Computed values

the vapor-phase conversion of AlH2F and SiH4 into AlH3 and SiH3F by exchange of ligands was studied in r2SCAN-D4//ωB97X-D3(BJ) (remark: not checked against measurements), where its H(products) − H(reactants) at 298 K equals 67.2 kJ/mol. Within PBE0-D3(BJ)//ωB97X-D3(BJ), the gas-phase addition pathway from RuO4 + GeH4 to RuO2(GeH3O)(OH) (remark: not checked against measurements) is found to have a H(products) − H(reactants) at 298 K of -251.5 kJ/mol.